## Sr7Nb6O21 (strontium niobium oxide) (space group R-3, No. 148), (10-11) surface, terminated by O (out of SrO2), with O beneath
r²SCAN results
work function φ: 3.25 eV

## La4Co3MnO12 (lanthanum cobalt manganese oxide) (space group P-1, No. 2), (100) surface, terminated by 2 O, with O beneath
r²SCAN results
work function φ: 5.06 eV

## Sr3Cd8Ge4 (strontium cadmium germanide) (space group I4/mmm, No. 139), (001) surface, Sr-terminated, with Ge beneath
r²SCAN results
work function φ: 2.14 eV

## Zr9S2 (space group I41/amd), (101) surface, ending in S (out of ZrS2) over Zr, Zr, 3 Zr, Zr, 2 Zr, Zr2S2, Zr, 6 Zr, Zr, Zr2S2, 2 Zr, Zr, 3 Zr, Zr, Zr, ZrS2 and 2 Zr
r²SCAN results
work function φ: 3.42 eV

## Cu2Si (space group Immm), (110) surface, ending in Cu2Si over Cu2Si
r²SCAN results
work function φ: 4.65 eV

## L12 Ir3V, (111) surface, Ir3V-terminated, with Ir3V beneath
r²SCAN results
work function φ: 5.41 eV

## Mn11Pd21 intermetallic (space group P4/mmm, No. 123), (100) surface, Mn2Pd6-terminated, with Mn4Pd4 beneath
r²SCAN results
work function φ: 4.54 eV

## Sr3Hg2 intermetallic (space group P4/mbm, No. 127), (100) surface, Sr-terminated, with Hg beneath
r²SCAN results
work function φ: 2.53 eV

## Mn7ZnN2 (manganese zinc nitride) (space group P4/mmm, No. 123), (101) surface, terminated by Mn (out of Mn2N), with 2 Mn beneath
r²SCAN results
work function φ: 4.25 eV

## Ni2Si3 (nickel silicide) (space group P63/mmc, No. 194), (0001) surface, Si-terminated, with Ni beneath
r²SCAN results
work function φ: 4.47 eV

## Mo3S4 (molybdenum sulfide) (space group R-3, No. 148), (11-20) surface, S-terminated, with MoS beneath
r²SCAN results
work function φ: 5.48 eV

## MgZr2C (magnesium zirconium carbide) (space group P63/mmc, No. 194), (10-10) surface, terminated by Mg (out of MgZr2), with 2 Zr (out of MgZr2) and 2 C beneath
r²SCAN results
work function φ: 3.64 eV